First-principles data

1. CuY3Zn2 (space group P4/mmm, No. 123), (1 0 1) surface, 13.2 Å film: HSE06 density of states within about 0.2 eV of the Fermi energy 0.628 states/eV per atom
2. HfAuN (space group Pmmn), (010) surface, 10.1 Å film: HSE06 (remark: doubtful) density of states within about 0.2 eV of the Fermi energy 0.236 states/eV per atom
3. Al2Ru3Ti, (010)-cut slab, about 13 Å thick ({110} on the underlying cubic axes), with Ag for the outermost Al: HSE03 density of states within about 0.2 eV of the Fermi energy 0.587 states/eV per atom
4. ORuZr3 (space group Cmcm, No. 63): vdW-DF density of states within about 0.2 eV of the Fermi energy 0.593 states/eV per atom